* As₁₅Se₆₁Te₂₄ glass: r2SCAN+rVV10 ΔEf 0.043 eV per atom
* RbHgZnF6 (C2/m): r2SCAN meta-GGA zz component of the Hg electric-field-gradient tensor in its principal axis system -8.64 ×10²¹ V/m², asymmetry parameter η of the Hg EFG tensor 0.93
* NbSeCl₃ (P2/c), mobile holes (h⁺): HSE06+SOC peak τ-scaled power factor σS²/τ at 600 K 8.8 ×10¹⁰ W/(m K² s)
* intermetallic BaIrIn (C2/m): r2SCAN meta-GGA zz component of the Ir electric-field-gradient tensor in its principal axis system 16.6 ×10²¹ V/m², asymmetry parameter η of the Ir EFG tensor 0.35
* cation-ordered rock salt NbLi₃O₄, substitutional nitrogen on the oxygen site, site 8c at 0.11 0.11 0.11, in the growth that favours it most: r2SCAN with HSE06 band edges (remark: further charges may be stable) formation energy at the VBM for charge state +2 -0.94 eV
* alpha-quartz GeO₂, phosphorus-yttrium pair (P_{Ge}–Y_{Ge}): HSE06 hybrid DFT (remark: the host may rearrange around P_Ge–Y_Ge(+2); Y_Ge can rearrange into a lower defect; the host may rearrange around Y_Ge(+1)) association energy (P_{Ge}⁺ + Y_{Ge}⁺ ⇌ (P_{Ge}-Y_{Ge})²⁺, > 0 is attractive) 0.31 eV
* Mg4IrPt2 (R-3m), 193Ir Mössbauer spectrum: r2SCAN meta-GGA Ir quadrupole splitting -0.40 mm/s, zz component of the Ir electric-field-gradient tensor in its principal axis system -2.59 ×10²¹ V/m², asymmetry parameter η of the Ir EFG tensor 0.00
* double perovskite Ba2ScTaO6 (Fm-3m), Ba on Sc's site, in the growth that favours it most: r2SCAN with HSE06 band edges (remark: further charges may be stable) formation energy at the VBM for charge state -1 4.69 eV
* alpha-quartz-type GaAsO4 (P3121), interstitial O: r2SCAN with HSE06 band edges (3+/2+) level relative to the valence band maximum 0.39 eV, (3+/2+) level's depth below the conduction band minimum 5.02 eV, (+/0) level relative to the valence band maximum 1.82 eV, (+/0) level's depth below the conduction band minimum 3.58 eV
* palladium iridium telluride Pd₂IrTe₆ (P3̄1m): r2SCAN+rVV10 zz component of the Ir electric-field-gradient tensor in its principal axis system 7.43 ×10²¹ V/m², asymmetry parameter η of the Ir EFG tensor 0.00
* rubidium sodium vanadium chloride Rb₃NaV₂Cl₉ (C2/m): HSE06 hybrid DFT computed bandgap 0.5 eV
* lanthanum tin oxide La₆SnO₁₂ (P1̄): r2SCAN meta-GGA DOS at EF with SOC 0.20 per eV per atom